Calculated properties

We ran r2SCAN+rVV10 on the reaction O-W(NtBu)2(NMe2)* + H2O + H2O → O-W(NtBu)2(OH)* + HNMe2 + H2O (co-reactant's ligand exchange; following O-H* + W(NtBu)2(NMe2)2 → O-W(NtBu)2(NMe2)* + HNMe2; the grafted W is bonded to one O of the surface) on α-cristobalite SiO2(101) surface with 4.9 single silanol groups/nm² (1.63 nm² cell) (remark: not checked against measurements) and found that its coadsorption energy of the two molecules before reaction (negative when bound) is -0.64 eV, its E_rxn (non-interacting reactants to non-interacting products) is 0.09 eV, its energy of reaction ΔEr at the most favourable site studied (reactants and products both separated) is -0.02 eV, its reaction energy ΔEr before product desorption, referenced to the separated reactants is -1.46 eV and its E_des (both gaseous products) is 1.56 eV. We ran r2SCAN+rVV10 on the etch step (*N)SiCl3 + HCl(g) + H2O(g) → *NH + H2O(g) + SiCl4(g) (HCl breaking the last Si-N back bond, with H2O as the proton's relay; once the site has reacted with 2 HCl) on β-Si3N4(0001) with 6.0 Cl and 6.0 NH per nm² (1.50 nm² cell) (remark: not checked against measurements; includes the strain of a crowded layer) and found that its coadsorption energy E_coads of both reactant molecules (negative = bound) is -0.68 eV, its E_rxn (non-interacting products minus non-interacting reactants) is -1.07 eV, its reaction energy before product desorption (relative to isolated reactants) is -1.97 eV and its energy to remove the two co-adsorbed product molecules to the gas phase is 0.90 eV.